LAK on r²SCAN geometries gives an O atom (bonded to 1 Ga and 2 Zn; 3.93 Å from the defect) at an O vacancy holding two H (charge +2; as one H on metal and a hydroxyl; the missing O was bonded to 2 In and 1 Ga; nearest metals Ga at 1.9 Å, In at 2.0 Å, In at 2.3 Å, Ga at 3.3 Å and Zn at 3.6 Å) in melt-quenched amorphous InGaZnO4 (quench rate 3 K/ps) (remark: such values missed their lab check; a learned potential made the glass) a ¹⁷O quadrupolar coupling constant C_Q of 4.66 MHz.
B2GP-PLYP-D3(BJ)//ωB97X-D3(BJ) gives the gas-phase dissociative electron attachment e⁻ + GeF2I2 → GeFI2⁻ + F (remark: not checked against measurements) a reaction threshold energy from thermochemistry at 0 K of 1.22 eV.
unimolecular rate theory on PBE0-D3(BJ) gives gaseous BH2F (10 Pa in 100 Pa of N2) (remark: the same calculation in ωB97M-V missed its lab check on main-group rates) a log10(total rate constant/s⁻¹) for single-step unimolecular thermal decomposition at 100 °C of -43.0, a log10(total rate constant/s⁻¹) for single-step unimolecular thermal decomposition at 200 °C of -31.5, a log10(total rate constant/s⁻¹) for single-step unimolecular thermal decomposition at 300 °C of -24.1 and a log10(total rate constant/s⁻¹) for single-step unimolecular thermal decomposition at 400 °C of -18.9.
r²SCAN+rVV10 gives HfO2 (polar orthorhombic Pca2₁) doped with Sc on 12.5% of the cation sublattice and charge-balanced by vacancies on 3.12% of O sites ((111) film at 0% biaxial strain, one quasi-random Hf28Sc4O62 cell, single domain, axis 1 the long one and 3 along the polarization as counted from fluorite) a clamped-ion piezoelectric coefficient e33 of 0.52 C/m², an internal-relaxation part of the piezoelectric stress coefficient e33 of -1.39 C/m² and an elastic stiffness coefficient C33, clamped-ion contribution of 444 GPa.